rock-salt cadmium(II) sulfide (space group Fm-3m), vanadium-for-Cd substitution, 6.25% V doping; r2SCAN (remark: doubtful: the moment doesn't fit the electron count, so bands are partly filled on this k-mesh); cell spin magnetic moment: 2.852 μB; max. atomic spin moment ms: 2.546 μB
InAl7N8 (space group Pm), C_N defect (site 2 of 8), 1-in-16 replacement; r2SCAN; cell spin magnetic moment: 1 μB; max. atomic spin moment ms: 0.438 μB